DFT results

AgCa₄Mg₃Sr₄ (space group P1, #1), at 2 GPa
functional: r2SCAN meta-GGA
remark: doubtful: the cells may differ in a second way, such as a distortion that only some of them made, so their differences needn't come from the stated change
mass per unit volume: 2.728 g/cm³
mean nearest-neighbour (NN) spacing: 3.216 Å
shortest Mg–X distance (X in the first shell): 2.925 Å
first-shell Mg bond distance (max.): 3.799 Å
volume strain εV: -12.06 %

Au₂NiSn₄ (space group R3̄m, #166)
functional: r2SCAN meta-GGA
mass per unit volume: 10.02 g/cm³
mean nearest-neighbour (NN) spacing: 2.675 Å
length of lattice vector a: 4.369 Å
unit cell dimension c: 27.90 Å
⟨dNN⟩ (Ni site, 8-fold coordination): 2.686 Å

TiW5 (space group C2/m)
functional: r2SCAN meta-GGA
mass per unit volume: 16.91 g/cm³
mean nearest-neighbour (NN) spacing: 2.724 Å
length of lattice vector a: 10.03 Å
unit cell dimension b: 3.161 Å
unit cell dimension c: 6.320 Å
lattice angle β of the conventional cell: 108.5 °

SeTe₇W₄ (space group P3m1, #156)
functional: r²SCAN+rVV10
mass per unit volume: 9.397 g/cm³
mean nearest-neighbour (NN) spacing: 2.697 Å
length of lattice vector a: 3.513 Å
⟨dNN⟩ (W site, 6-fold coordination): 2.703 Å

Bi₄Cu₃La₃ (space group I4̄3d, #220), -1% uniaxial strain along [110]
functional: r2SCAN meta-GGA
mass per unit volume: 9.407 g/cm³
mean nearest-neighbour (NN) spacing: 2.870 Å
shortest La–X distance (X in the first shell): 3.067 Å
first-shell La bond distance (max.): 3.540 Å
mean ε_trans: 0.235 %

Y2CoWO6 (space group R-3), spins alternating (10-11) planes
functional: r2SCAN meta-GGA
remark: doubtful: the cells may differ in a second way, such as a distortion that only some of them made, so their differences needn't come from the stated change
mass per unit volume: 7.278 g/cm³
mean nearest-neighbour (NN) spacing: 2.035 Å

Co₇Ge (space group Fm3̄m, #225)
functional: r2SCAN meta-GGA
mass per unit volume: 9.016 g/cm³
mean nearest-neighbour (NN) spacing: 2.509 Å
length of lattice vector a: 7.097 Å
⟨dNN⟩ (Co site, 12-fold coordination): 2.509 Å

Cl₅InMg (space group Immm, #71)
functional: HSE06 hybrid DFT
mass per unit volume: 2.735 g/cm³
mean nearest-neighbour (NN) spacing: 2.368 Å
length of lattice vector a: 4.554 Å
unit cell dimension b: 8.218 Å
unit cell dimension c: 10.27 Å
average distance from the Cl site to its first coordination shell: 2.581 Å

SbSiTe₂Ti₂ (space group P4̄m2, #115)
functional: r²SCAN+D3(BJ)
mass per unit volume: 6.854 g/cm³
mean nearest-neighbour (NN) spacing: 2.812 Å
length of lattice vector a: 3.851 Å
unit cell dimension c: 8.180 Å
⟨dNN⟩ (Sb site, 8-fold coordination): 2.762 Å

cubic barium zirconium oxide (space group Pm3̄m, #221)
functional: DFT (PBEsol)
mass per unit volume: 6.277 g/cm³
mean nearest-neighbour (NN) spacing: 2.264 Å
length of lattice vector a: 4.182 Å
⟨dNN⟩ (Zr site, 6-fold coordination): 2.091 Å
experimental value: density 6.26 g/cm³ (pycnometry), a = 4.185 Å (cubic)

Nb₂Ru (space group P3̄m1, #164)
functional: r2SCAN meta-GGA
mass per unit volume: 9.709 g/cm³
mean nearest-neighbour (NN) spacing: 2.748 Å
length of lattice vector a: 4.526 Å
unit cell dimension c: 5.533 Å
⟨dNN⟩ (Nb site, 8-fold coordination): 2.770 Å

As₄B₂In₃N (space group Imm2, #44)
functional: r2SCAN meta-GGA
mass per unit volume: 5.773 g/cm³
mean nearest-neighbour (NN) spacing: 2.253 Å
length of lattice vector a: 3.702 Å
unit cell dimension b: 3.742 Å
unit cell dimension c: 28.23 Å
⟨dNN⟩ (N site, 2-fold coordination): 2.023 Å